First-principles data

We ran r²SCAN on RbBa4Nb13O22 in I4mm and found that its volume per atom is 13.7 A^3/atom.
When Na2MgHfTe4 in P2/m, No. 10 is calculated with r²SCAN, the volume per atom is 28.9 A^3/atom.
When LaAl3 in P63/mmc is calculated with r²SCAN, the volume per atom is 21.1 A^3/atom.
When AcAl3Te6 in P4/ncc, No. 130 is calculated with r2SCAN+rVV10, the volume per atom is 34.4 A^3/atom.
When Cs2BeTiS4 in Fddd is calculated with r²SCAN, the volume per atom is 30.2 A^3/atom.
We ran r2SCAN+rVV10 on Hg5Cd11P32 in P1 and found that its volume per atom is 23.0 A^3/atom.
When MgPt4In in I4/mmm, No. 139 is calculated with PBEsol, the volume per atom is 15.8 A^3/atom.
When Y2CdSe4 in Pnma, No. 62 is calculated with r2SCAN+rVV10, the volume per atom is 28.1 A^3/atom.